First-principles data

niobium at the Σ3 (112)[1-10] symmetric tilt grain boundary in fcc iridium, solute concentration at the boundary of 1 atom/0.72 nm² | RPBE (remark: the same calculation in r2SCAN missed its lab check) | segregation energy from a substitutional site in bulk Ir (negative if bound) (most stable site) 0.14 eV